## Ru5Ni3 (P-6m2), (11-20) surface, 4.0 Å film
GGA-PBEsol results
workfunction: 4.5 eV

## Cu3SbTe4 (Pmn21)
r²SCAN+D3(BJ)-ATM results
average volume per atom: 27 Å³/atom

## In₄Bi₃SbO₈ (R3̄m, #166)
GGA-PBEsol results
highest zone-center phonon frequency of the computed cell: 515.3 cm^-1
alloy formation enthalpy from the R3̄m parent compounds InBiO₂ and InSbO₂: -1.872 meV/atom

## ScBiSe3 (Cm)
SevenNet-0+D3(BJ) (machine-learned potential) results
bulk modulus: 31 GPa

## Sn3S4Se2 (R3), sheet, 2 layers
HISS results
computed band gap: 2.1 eV

## Hf₆PdAs₂ (P31m, #157), Zr_Hf center (4-fold site), substituted fraction x = 1/18
GGA-PBEsol results
DOS near EF (about ±0.4 eV): 0.624 states/eV per atom

## ZrSn3SSe7 (P1), neutral Se-on-Sn antisite (site 1 of 3), 24-atom cell, from the pure elements
PET-OMat-S+D3(BJ) (machine-learned potential) results
E_form: 1.6 eV

## VPt₃S₃Se₅ (Cm, #8), 2D form, 1L nanosheet
GAM results
remark: doubtful: it includes the strain energy of another functional's geometry
ΔHf: -0.1 eV atom⁻¹

## BaRh₂In₉ (P6/mmm, #191), Hg_In center (10-fold site), substituted fraction x = 1/18
r²SCAN+SOC results
DOS near EF (about ±0.4 eV): 0.243 states/eV per atom

## RuRhFe₂P₄ (Pm, #6)
GGA-PBEsol results
mean separation ⟨d⟩ between iron and its 10 closest neighbors: 2.463 angstrom

## Ti₃Te₅ (P1̄, #2), neutral V_Ti center (site 4 of 4), Te-rich environment, 32 atoms per supercell
LDA results
remark: doubtful: it includes the strain energy of another functional's geometry
E_form: 0.6 eV

## HfSnS₄ (Imma, #74)
WC results
computed band gap: 0.3 eV